Formula & Symmetry & Functional & Remark & Result \\
\hline
I-43d Cu15Si4(100) on Cmcm SnSe(010) & - & r²SCAN+rVV10 & this method failed a lab check: work of separation & separation work 0.954 J/m^2 \\
hexagonal Sc3GeN2 & P63/mmc & DFT (r2SCAN) & - & magnetic moment 0.00 μB per atom \\
TaGe2(0001) on BaSnF6(11-20) & - & r²SCAN+rVV10 & - & minimum interfacial distance 1.94 angstrom; interface dipole barrier -0.655 eV \\
GeSb2Te4(0001) on MgAl2C2(0001) & - & r²SCAN+rVV10 & - & separation work 0.486 J/m^2; minimum interfacial distance 2.92 angstrom; interface dipole barrier 0.818 eV \\
RuAl2(001) on GaAs(111)B & - & r²SCAN+rVV10 & - & separation work 1.82 J/m^2; minimum interfacial distance 2.54 angstrom; interface dipole barrier -0.742 eV \\
Fm-3m Au(111) on P21/c SrBiO3(011) & - & r²SCAN+rVV10 with HSE06 band edges & this method failed a lab check: a barrier's change between two metals on one substrate & E_c − E_F at the interface 0.426 eV; E_F − E_v at the interface 0.663 eV \\
P42/mnm TiO2(100) on Fm-3m GeTe(100) & - & r²SCAN+rVV10 with HSE06 band edges & - & valence band step from GeTe to TiO2 -3.28 eV; conduction band step from GeTe to TiO2 -0.185 eV \\
Mg(0001) on Na2Se(111) & - & r²SCAN+rVV10 & this method failed a lab check: work of separation & separation work 0.331 J/m^2 \\